crystal; space group; system; method; remark; result
orthorhombic ordered Sn0.5Si0.5O2; Cmmm; -; DFT-HSE06; -; calculated smallest valence-to-conduction band gap at the same k-point 3.630 eV
Hf2ZrS2Se4; -; 2D slab; DFT-r2SCAN; -; lowest zone-centre optic mode frequency (negative when imaginary) 53.93 cm^-1
ZrN; P63/mmc; +1% uniaxial strain along [0001], other dimensions held; DFT-r2SCAN; without LO-TO splitting; maximum zone-center phonon frequency (no LO-TO splitting) 602 cm^-1
CoAg; P2/m; -; MACE-MPA-0 (machine-learned potential); -; bulk modulus B0 128 GPa
NbWMo2Se8; Imm2; +0.75% biaxial strain in the (010) plane; PBE+D3(BJ); doubtful; N(E) within ~0.4 eV of EF 0.258 states/eV per atom
tetragonal SnHfO2S; P4/mmm; -; DFT-r2SCAN; -; "density 7.019 g/cm³; mean nearest-neighbour (NN) spacing 2.312 Å; unit-cell edge length a 4.068 Å; c-axis lattice parameter 5.164 Å; mean distance between the tin site and the 12 closest atoms 3.150 Å"
tetragonal HfZrNbN3; I4mm; -; DFT-PBE; -; "unit-cell edge length a 3.192 Å; c-axis lattice parameter 13.62 Å; density 9.679 g/cm³; mean nearest-neighbour (NN) spacing 2.215 Å; shortest N–X distance (X in the first shell) 2.156 Å; longest center-to-vertex distance in the N coordination polyhedron 2.383 Å"
HgSbNI2; Amm2; -; DFT-r2SCAN; -; hole effective mass mh* harmonically averaged over directions 0.849 m0